Formula & Case & Method & Remark & Result \\
\hline
α-cristobalite SiO2(101) with 4.9 single silanols per nm² & reaction O-AlCl2* + H2O → O-AlCl(OH)* + HCl (co-reactant's ligand exchange; following O-H* + AlCl3 → O-AlCl2* + HCl; the grafted Al is bonded to one O and one OH of the surface), 1.63 nm² cell & RPBE//r2SCAN+rVV10 & r2SCAN+rVV10 missed its lab check on barriers; a higher saddle may lie on the way & Ea (relative to the adsorbed state) 1.26 eV; ΔETS with reactants at infinite separation as reference 0.66 eV; Ea,rev (from adsorbed products) 0.60 eV; Ea,overall incl. desorption (largest energy increase from any state to a later one) 1.26 eV \\
clean (001) surface of germanium with 2×1 periodicity & reaction H2O(g) → OH* + H* (dissociative adsorption) at neighbouring atoms of two dimers in one row (bare Ge and bare Ge), 2.56 nm² cell & r2SCAN+rVV10 & this method missed its lab check on barriers & Ea (relative to the adsorbed state) 0.77 eV; ΔETS with reactants at infinite separation as reference 0.13 eV; barrier for the reverse reaction 1.19 eV \\
bare Mo(110) & reaction Mo(NMe2)4 → C8H23MoN4* + H* (by C-H scission; Mo(NMe2)4 = tetrakis(dimethylamido)molybdenum), 1.12 nm² cell & r2SCAN+rVV10 & this method missed its lab check on barriers; other bonds change too; the adsorbed molecule has a nearly broken bond & activation energy Ea referenced to the adsorbed state 0.38 eV \\
a-Al2O3 & reaction Al-O + HBr → Al-Br + H-O of one molecule with one Al-O bond, at one 1.74 Å bond picked as typical, with the attacked Al bonded to 4 O, and the leaving O to 3 Al at angles of 114° and 116° to the bond & r2SCAN+rVV10 & barely checked against measurements; a learned potential made the glass; other bonds change too; probably about 0.2 eV too low, to judge by coupled cluster on molecules; the search is unsure in glasses with a metal; the highest of 2 saddles; includes the molecule's move from another atom, where it may react more easily; the attacked bond doesn't fully break; a higher saddle may lie on the way; the search may have missed a lower form & barrier to reaction from the molecule's energetically most favourable state beside the bond 1.13 eV \\
(0001) surface of β-Si3N4 covered by 6.0 NH2 and 6.0 NH per nm² & reaction N-SiH2Cl* + N2H4 → N-SiH2(NHNH2)* + HCl (co-reactant's ligand exchange; following N-H* + SiH2Cl2 → N-SiH2Cl* + HCl; the grafted Si is bonded to one NH of the surface), 1.50 nm² cell & RPBE//r2SCAN+rVV10 & r2SCAN+rVV10 missed its lab check on barriers & Ea (relative to the adsorbed state) 0.56 eV; ΔETS with reactants at infinite separation as reference 0.72 eV \\
Si28B6P4O75 model of BPSG with three B and two P for every 14 Si & reaction P-O + HF → P-F + H-O of one molecule with one P-O bond, at the bond with the lowest transition state found & rev-vdW-DF2 on r2SCAN+rVV10 geometries & barely checked against measurements; the glass is a bond-switching model; probably about 0.2 eV too low, to judge by coupled cluster on molecules; the molecule may have easier ways to react; a higher saddle may lie on the way; the H passes by way of another atom & barrier to reaction from the molecule's energetically most favourable state beside the bond 0.99 eV \\
amorphous HfO2 surface bearing 6.7 OH groups per nm² & reaction C6H11O* + H* → C6H12O at a full inhibitor layer of 3-hexyne (bound by hexyne + H* → C6H11*; 2.5 per nm²), 1.19 nm² cell & ωB97M-V//r2SCAN+rVV10 & r2SCAN+rVV10 missed its lab check on layers' densities and losses; one patch of a glass that a learned potential made & energy barrier to reaction 0.64 eV; reaction energy ΔE, products in the adsorbed state 0.35 eV; reaction energy with products at infinite separation 1.70 eV; energy cost of desorbing the volatile by-product 1.35 eV \\
clean Si(111)-2×2 with adatoms & reaction SiHCl3(g) → SiCl3* + H* (dissociative adsorption; SiCl3 goes to the Si rest atom and H to the Si adatom) at an adatom and the nearest rest atom (bare Si and bare Si), 1.54 nm² cell & rev-vdW-DF2//r2SCAN+rVV10 & r2SCAN+rVV10 missed its lab check on barriers; a barrierless path may exist & forward barrier from the adsorbed state 0.32 eV; saddle-point energy relative to the reactant asymptote -0.15 eV; activation energy of the backward reaction 1.90 eV; overall activation energy (maximum energy increase from any state to any later state) 0.32 eV \\
pseudomorphic Si0.5Ge0.5(001)-2×1 on the Si lattice (−2.0% strain), with co-adsorbed H on sites surrounding the reaction site & reaction SiH2Cl2(g) → SiH2Cl* + Cl* (dissociative adsorption; SiH2Cl goes to the Ge atom and Cl to the Si atom) at the two atoms of one dimer (bare Si and bare Ge), 2.36 nm² cell & HSE06-D3(BJ)//r2SCAN+rVV10 with a ωB97M-V cluster correction & r2SCAN+rVV10 missed its lab check on barriers; a barrierless path may exist; one random arrangement of the alloy & Ea (relative to the adsorbed state) 0.25 eV; ΔETS with reactants at infinite separation as reference -0.28 eV; barrier for the reverse reaction 1.93 eV; overall activation energy, largest rise from any state to a later one 0.25 eV \\
amorphous WO3 with 4.1 OH per nm² (a model of tungsten's native oxide) & reaction OH* + AcOH → OAc* + H2O (AcOH = acetic acid), 1.46 nm² cell & optB88-vdW//r2SCAN+rVV10 & r2SCAN+rVV10 missed its lab check on barriers; from a constrained structure, not a true saddle; one patch of a glass that a learned potential made & activation energy Ea referenced to the adsorbed state 1.19 eV; ΔE‡ relative to the separated reactants 0.00 eV \\
otherwise hydrogen-covered GaN(0001) surface & reaction AlCH3(g) + NH2* → NH(AlH(CH3))* (insertion in a surface bond) at a surface Ga atom, H on three top atoms in four, a neighbouring Ga bears H, 1.05 nm² cell & rev-vdW-DF2//r2SCAN+rVV10 & not checked against measurements; a higher saddle may lie on the way; the surface rearranged as it relaxed & Ea (relative to the adsorbed state) 1.84 eV; ΔETS with reactants at infinite separation as reference -1.62 eV; barrier for the reverse reaction 1.44 eV \\
Ti (0001) surface, no adsorbates & etch step CH3F(g) → CH3 (on 3 Ti) + F (on 3 Ti) (CH3F breaking its C-F bond), 1.19 nm² cell & r2SCAN+rVV10 & not checked against measurements; r2SCAN+rVV10's magnetism here may be an artefact & activation energy Ea, referenced to the adsorbed state 0.35 eV; saddle-point energy relative to the separated reactants -0.06 eV; reverse activation barrier, Ea,rev 4.40 eV \\
a-SiCN:H (39 at.% H, Si36N22C28H54) & reaction Si-N + HBr → Si-Br + H-N of one molecule with one Si-N bond, at the bond with the lowest transition state found & PBE0-D3(BJ) on r2SCAN+rVV10 geometries & barely checked against measurements; the glass is a bond-switching model; probably about 0.2 eV too low, to judge by coupled cluster on molecules & barrier to reaction from the molecule's energetically most favourable state beside the bond 0.32 eV \\
fluorinated w-ZnO(10-10) (11.9 F/nm²) & ligand transfer F* + AlCl3 → Cl* + AlFCl2, which hands Cl to a top Zn atom (originally bonded to 4 F and 1 O), 1.34 nm² cell & rev-vdW-DF2//r2SCAN+rVV10 & r2SCAN+rVV10 missed its lab check on barriers; a higher saddle may lie on the way; a lower path may exist; other bonds change too; the surface is metastable, as it has a lower form & E_act relative to an intermediate state 0.54 eV; saddle-point energy relative to the separated reactants -1.67 eV; reverse activation energy from an intermediate 1.42 eV; Ea,overall (largest rise from any state to a later one, incl. desorption) 2.39 eV \\
clean AlAs(110) surface & reaction Be (adatom) + Al (top layer) → Be (top layer) + Al (adatom) (an adatom's exchange into the top layer), 1.36 nm² cell & r2SCAN+rVV10 & not checked against measurements & ΔE‡ 0.60 eV; barrier for the reverse reaction 0.69 eV \\
hydrogen-terminated 4H-SiC(000-1) surface & reaction Al(CH3)3(g) + H* → Al(CH3)2* + CH4(g) (exchange with a surface group; the two bonds swap partners) at a surface C atom, 0.98 nm² cell & HSE06-D3(BJ)//r2SCAN+rVV10 & not checked against measurements & forward barrier from the adsorbed state 1.36 eV; saddle-point energy relative to the reactant asymptote 0.77 eV; activation barrier for the reverse reaction, starting from the adsorbed products 1.81 eV; overall ΔE‡ including the desorption step (greatest rise from any state to any that follows it) 1.36 eV \\
hydroxylated monoclinic-phase ZrO2 (001), bridging OH site density 7.5 per nm² & reaction O-H* + ZrCp(NMe2)3 → O-Zr(C5H5)(NMe2)2* + HNMe2 (first ligand exchange), 1.07 nm² cell & RPBE//r2SCAN+rVV10 & r2SCAN+rVV10 missed its lab check on barriers & Ea (relative to the adsorbed state) 0.18 eV; ΔETS with reactants at infinite separation as reference 2.31 eV; Ea,rev (from adsorbed products) 0.34 eV \\
bare Cu(111) & reaction pyrrole → NC4H4* + H* (by N-H scission), 0.88 nm² cell & rev-vdW-DF2//r2SCAN+rVV10 & r2SCAN+rVV10 missed its lab check on barriers & activation energy Ea referenced to the adsorbed state 1.24 eV; ΔE‡ relative to the separated reactants 0.59 eV \\
bare W(110) slab & reaction nPrCOOH → C4H7O2* + H* (by C-H scission; nPrCOOH = butanoic acid), 1.13 nm² cell & RPBE//r2SCAN+rVV10 & r2SCAN+rVV10 missed its lab check on barriers; the adsorbed molecule has a nearly broken bond & activation energy Ea referenced to the adsorbed state 0.55 eV \\
model native oxide of Mo: a-MoO3, 4.1 OH nm⁻² & reaction MoO2Cl2 → MoO2Cl* + Cl*, 1.46 nm² cell & ωB97M-V//r2SCAN+rVV10 & r2SCAN+rVV10 missed its lab check on barriers; a lower path may exist; from a constrained structure, not a true saddle; one patch of a glass that a learned potential made & activation energy Ea referenced to the adsorbed state 0.35 eV; ΔE‡ relative to the separated reactants -0.34 eV \\
a-InGaZnO4 surface, OH coverage 6.9 nm⁻² & etch step *In + *OH + HI(g) → *In-I + H2O(g) (HI turning OH into H2O, with its I going to In), 1.16 nm² cell & r2SCAN+rVV10 & not checked against measurements; no saddle was found; one patch of a glass that a learned potential made; the barrier from the intact adsorbed state is unknown; the surface is metastable, as it has a lower form & energy barrier from the start of the reaction path 0.00 eV \\